DFT results

water-solvated [CrF5(OH)] complex, octahedrally coordinated, singlet spin state
functional: B3LYP-D4/C-PCM with no outer waters
shortest Cr–F bond length: 1.739 Å
largest chromium–fluorine bond distance: 1.782 Å
Cr–O(hydroxide) bond distance: 1.673 Å